DFT results

Compound & Symmetry & System & Method & Minimum direct band gap E$_g$ (G0W0 on r2SCAN) [eV] & Minimum direct gap minus fundamental gap from G0W0 on top of r2SCAN [eV] \\
\hline
Li$_2$CN$_2$ & I4/mmm & start: r²SCAN & G0W0@r2SCAN & 6.38 & 0.00 \\